additional Cl atom in a-Ru37Ta37N26, in one cell, at the most stable site, with nearby atoms Ru 2.40, Ta 2.47, Ru 2.55, Ta 2.76, Ta 2.86, Ta 3.07, Ta 3.13 Å away / DFT-r2SCAN (remark: a most stable site has a host atom moved to another place, and a lower one may have been missed; a learned potential made the glass) / lowest of the three normal-mode frequencies of chlorine in a rigid host: 169 cm^-1 / frozen-host Cl vibrational frequency ν2 (second of three in ascending order): 233 cm^-1 / Cl vib. freq. (highest of 3, fixed host): 300 cm^-1
additional Cl atom in a-Ru70Ta30, in one cell, at the highest saddle of the easiest endless path, with nearby atoms Ru 2.22, Ta 2.30, Ta 2.42, Ru 2.44, Ru 2.61, Ta 2.77, Ta 2.79 Å away / DFT-r2SCAN (remark: a learned potential made the glass; no mode is imaginary here, as the unstable one also moves the host) / lowest of the three normal-mode frequencies of chlorine in a rigid host: 74 cm^-1 / frozen-host Cl vibrational frequency ν2 (second of three in ascending order): 261 cm^-1 / Cl vib. freq. (highest of 3, fixed host): 450 cm^-1